Simulation summary

At the transition-state theory on optB88-vdW//r2SCAN+rVV10 level, the reaction O-H* + TiI4 → O-TiI3* + HI on amorphous SiO2 surface bearing 4.1 OH groups per nm² (cell footprint 1.45 nm², gas pressure set to 10 Pa) (remark: not checked against measurements; one patch of a glass that a learned potential made; the slab has a lower form) shows an Ea,des of the gaseous product at 250 °C (Arrhenius) of 0.23 eV and a 250 °C desorption rate constant of the gaseous product, as log10(k/s⁻¹) of 12.0.